Ga2Cu5S7 [C2] / r2SCAN / Bader partial charge averaged over Cu sites: 0.62 e / Bader partial charge averaged over Ga sites: 1.28 e / Bader partial charge averaged over S sites: -0.81 e
C16H14CoN8 [P21/c] / r2SCAN+rVV10 / mean atomic volume: 10.5 Å³ per atom
Sr2ZnGe2Si [P63/mmc] / r2SCAN / electric field gradient V_zz at Si: 0.05 ×10²¹ V/m² / asymmetry parameter of the electric field gradient at Si: 0.00
Al3Zn5Ca2 [Ibam] / r2SCAN / electric field gradient V_zz at Ca: 1.08 ×10²¹ V/m² / asymmetry parameter of the electric field gradient at Ca: 0.03 / modulus of the calcium nuclear quadrupole coupling e²Qq/h: 1.07 MHz / highest nuclear quadrupole resonance frequency of calcium: 0.229 MHz
Bi2Ba2O7 [Imma] / GW (G0W0@r2SCAN) / calculated bandgap energy: 1.64 eV
Ca3Cr3P4O16 [P-1] / r2SCAN+U / C44: 38.1 GPa / C55: 40.8 GPa / C66: 41.7 GPa / C14: 2.0 GPa / C15: -2.8 GPa / C16: -26.7 GPa
Ba2In2Al [C2/m] / r2SCAN / Bader partial charge averaged over Ba sites: 1.15 e / Bader partial charge averaged over In sites: -1.08 e / Bader partial charge averaged over Al sites: -0.15 e
Mg6YCa [Amm2] / r2SCAN / width of the photon-energy range with hyperbolic dispersion: 0.00 eV / average interband contribution to Im(ε) in the 800–2500 nm range: 42